First-principles data

Cu1 Lu1 O2 (No. 166), temperature: 300 / Boltzmann equation in PBEsol / mean lattice thermal conductivity at 300 K by the Boltzmann equation in PBEsol 13.89 W/(m K) / lattice thermal conductivity in its worst direction at 300 K by the Boltzmann equation in PBEsol 12.99 W/(m K) / ratio of the best direction's lattice thermal conductivity to the worst's at 300 K by the Boltzmann equation in PBEsol 1.21 / mean width of the phonons, as a share of their frequency, at 300 K by the Boltzmann equation in PBEsol 2.09 % / share of the lattice thermal conductivity that is tunnelling between modes at 300 K by the Boltzmann equation in PBEsol 0.83 %